{"formula": "AgTeF6", "sg": "Fm-3m", "case": "+0.8% biaxial strain in the (111) plane", "xc": "r2SCAN", "a-axis length [Å]": 8.609, "theoretical density [g/cm³]": 3.639, "average nearest-neighbor distance [Å]": 2.029, "shortest center-to-vertex distance in the F coordination polyhedron [Å]": 1.988, "largest F–ligand distance in the first coordination shell [Å]": 1.988, "lattice strain perpendicular to the (111) planes [%]": -1.405}